{"formula": "Bi5SbWO12", "sg": "P1", "case": "(010) biaxial strain, ε = +4.5%", "xc": "PBEsol", "calculated bandgap [eV]": 2.22}
{"formula": "In2ScN3", "sg": "P-3m1", "xc": "vdW-DF3-opt1", "calculated bandgap [eV]": 1.10}